Simulation summary

HSE06 gives the N_O-In_Sn complex in rutile tin dioxide (P4₂/mnm, #136) (charge +3, spin 1/2, about C1 symmetry, nucleus: Sn with 6 O at 2.02 to 2.35 Å, 3.38 Å from the atom with the most spin) (remark: the isotropic part lacks core polarization) a principal ¹¹⁹Sn hyperfine value (smallest in size) of -33.4 MHz, a principal ¹¹⁹Sn hyperfine value (middle in size) of -33.8 MHz and a principal ¹¹⁹Sn hyperfine value (largest in size) of -41.4 MHz.
HSE06 gives Sn on Ga's site next to a vacancy of Ga in beta-Ga2O3 (C2/m) (charge -1, spin 1/2, on the Ga site with 4 O at a mean 1.84 Å and the Ga site with 4 O at a mean 1.84 Å, about Cs symmetry, nucleus: Sn with 6 O at 2.02 to 2.06 Å, part of the defect, 3.71 Å from the atom with the most spin) (remark: this charge is never the stable one; the isotropic part lacks core polarization) a principal ¹¹⁹Sn hyperfine value (smallest in size) of 2.14 MHz, a principal ¹¹⁹Sn hyperfine value (middle in size) of 3.74 MHz and a principal ¹¹⁹Sn hyperfine value (largest in size) of 4.03 MHz.
HSE06 predicts that the Sn_Hf-Sn_Hf complex in monoclinic hafnium oxide (P2₁/c, #14) (charge +1, spin 1/2, about C1 symmetry, nucleus: Sn with 6 O at 2.03 to 2.20 Å, part of the defect, 3.88 Å from the atom with the most spin) (remark: the isotropic part lacks core polarization) has a principal ¹¹⁹Sn hyperfine value (smallest in size) of 16.0 MHz, a principal ¹¹⁹Sn hyperfine value (middle in size) of 16.4 MHz and a principal ¹¹⁹Sn hyperfine value (largest in size) of 17.5 MHz.